First-principles data

DFT-r2SCAN run on Sr2TiNbO6 [I4/m, no. 87], substitutional barium impurity at the strontium site (Ba_Sr), substitution level 1/6 finished: average DOS within approximately ±0.4 eV of the Fermi level = 0.218 states/eV per atom